DFT results

When gaseous Ru(C5H5)(CO)2Cl (from the crystal with space group P21/c, 4 formula units per primitive cell) is calculated with rev-vdW-DF2, the dipole moment is 6.04 D, the lowest harmonic wavenumber is 35 cm-1, the mean Ru-Cl bond length is 2.387 Å and the mean Ru-C bond length is 2.147 Å.
When gaseous BMe2(NH2) (name: aminodimethylborane) is calculated with ωB97M-V without VV10//ωB97X-D3(BJ), the dipole moment is 1.22 D.
We ran ωB97M-V without VV10//ωB97X-D3(BJ) on gaseous GaH3(C2H4) (name: (ethylene)trihydridogallium) and found that its dipole moment is 2.36 D.
We ran PBE0-D3(BJ) on gaseous RuI4 and found that its dipole moment is 0.00 D, its HOMO energy is -6.93 eV, its computed HOMO-LUMO gap is 2.78 eV, its zero-point energy is 7.3 kJ/mol, its standard entropy at 298 K is 418 J/(mol K) and its harmonic wavenumber of the strongest infrared band is 270 cm-1.
When gaseous [GaHMe2]2 is calculated with PBE0-D3(BJ), the dipole moment is 0.01 D, the HOMO energy is -7.63 eV, the computed HOMO-LUMO gap is 7.27 eV, the zero-point energy is 419.3 kJ/mol, the standard entropy at 298 K is 460 J/(mol K) and the harmonic wavenumber of the strongest infrared band is 1307 cm-1.
When gaseous RhH(MeCp)I is calculated with ωB97X-D3(BJ), the dipole moment is 6.23 D.
When gaseous Ti(SiH2CH3)Cl3 is calculated with ωB97X-D3(BJ), the dipole moment is 1.34 D.
When gaseous Sb(OH)2 is calculated with PBE0-D3(BJ), the dipole moment is 0.24 D, the HOMO energy is -5.68 eV, the computed HOMO-LUMO gap is 3.16 eV, the zero-point energy is 66.7 kJ/mol, the standard entropy at 298 K is 320 J/(mol K) and the harmonic wavenumber of the strongest infrared band is 3876 cm-1.
When gaseous Zn2(C5Me5)2 (from the crystal with space group P-1, 2 formula units per primitive cell) is calculated with rev-vdW-DF2, the dipole moment is 0.00 D, the mean Zn-C bond length is 2.271 Å and the mean Zn-Zn bond length is 2.271 Å.
When gaseous In(OAc) is calculated with PBE0-D3(BJ), the dipole moment is 0.50 D, the HOMO energy is -6.80 eV, the computed HOMO-LUMO gap is 5.20 eV, the zero-point energy is 132.3 kJ/mol, the standard entropy at 298 K is 343 J/(mol K) and the harmonic wavenumber of the strongest infrared band is 1502 cm-1.
We ran scalar-relativistic r2SCAN on an isolated pair of neutral C and Hg atoms (lowest electronic state found, positive if the Hg end is positive) and found that its dipole moment (1.8 Å apart) is 2.56 D and its dipole moment (2 Å apart) is 2.58 D.
We ran ωB97M-V without VV10//ωB97X-D3(BJ) on gaseous As(NMe2) (name: (dimethylamido)arsenic) (remark: a ground state's spin is unsure) and found that its dipole moment is 1.46 D.
We ran PBE0-D3(BJ) on gaseous Rh(EtCp)(chd) (chd: 1,3-cyclohexadiene) and found that its dipole moment is 0.27 D, its HOMO energy is -5.47 eV, its computed HOMO-LUMO gap is 5.24 eV, its zero-point energy is 698.4 kJ/mol and its standard entropy at 298 K is 474 J/(mol K).
We ran ωB97M-V without VV10//ωB97X-D3(BJ) on gaseous CHF=CH (name: 2-fluorovinyl radical) and found that its dipole moment is 0.98 D.
We ran ωB97X-D3(BJ) on gaseous Al(CH3)ClI and found that its dipole moment is 1.95 D.
We ran ωB97M-V without VV10//ωB97X-D3(BJ) on gaseous ZrOBr2 (name: dibromooxozirconium) and found that its dipole moment is 1.93 D.
When an isolated pair of neutral Mg and Cd atoms (lowest electronic state found, positive if the Cd end is positive) is calculated with scalar-relativistic r2SCAN, the dipole moment (1.1 Å apart) is -1.07 D, the dipole moment (1.2 Å apart) is -0.47 D, the dipole moment (1.3 Å apart) is -0.45 D, the dipole moment (1.4 Å apart) is -0.45 D, the dipole moment (1.5 Å apart) is -0.47 D and the dipole moment (1.6 Å apart) is -0.49 D.
We ran scalar-relativistic r2SCAN on an isolated pair of neutral Ag and Tl atoms (lowest electronic state found, positive if the Tl end is positive) and found that its dipole moment (0.4 Å apart) is 0.61 D, its dipole moment (0.45 Å apart) is -3.17 D, its dipole moment (0.5 Å apart) is -0.94 D, its dipole moment (0.6 Å apart) is 2.03 D, its dipole moment (0.7 Å apart) is 1.20 D and its dipole moment (0.8 Å apart) is 0.91 D.
When a free pair of neutral boron and mercury atoms (lowest state identified, negative values mean the mercury end is negative) is calculated with scalar-relativistic r2SCAN, the dipole moment (0.5 Å apart) is -0.38 D, the dipole moment (0.6 Å apart) is -1.51 D, the dipole moment (0.7 Å apart) is -2.11 D, the dipole moment (0.8 Å apart) is -1.20 D, the dipole moment (0.9 Å apart) is -0.59 D and the dipole moment (1 Å apart) is -0.05 D.
We ran PBE0-D3(BJ) on gaseous NbI3 and found that its dipole moment is 0.93 D, its HOMO energy is -6.18 eV, its computed HOMO-LUMO gap is 2.49 eV, its zero-point energy is 4.7 kJ/mol, its standard entropy at 298 K is 404 J/(mol K) and its harmonic wavenumber of the strongest infrared band is 236 cm-1.
We ran ωB97X-D3(BJ) on gaseous Ir(CH3O)Cl2 (remark: a ground state's spin is unsure) and found that its dipole moment is 3.28 D.
We ran ωB97M-V without VV10//ωB97X-D3(BJ) on gaseous SiH3(CH2SiMe3) (name: (trimethylsilylmethyl)silane) and found that its dipole moment is 1.01 D.
We ran scalar-relativistic r2SCAN on a free pair of neutral carbon and bismuth atoms (lowest state identified, negative values mean the bismuth end is negative) and found that its dipole moment (1.1 Å apart) is 0.32 D, its dipole moment (1.2 Å apart) is 1.05 D, its dipole moment (1.3 Å apart) is 1.44 D, its dipole moment (1.4 Å apart) is 1.68 D, its dipole moment (1.5 Å apart) is 1.87 D and its dipole moment (1.6 Å apart) is 2.05 D.
We ran ωB97M-V without VV10//ωB97X-D3(BJ) on gaseous Rh(O2CH)2 (name: bis(formato)rhodium) and found that its dipole moment is 0.01 D.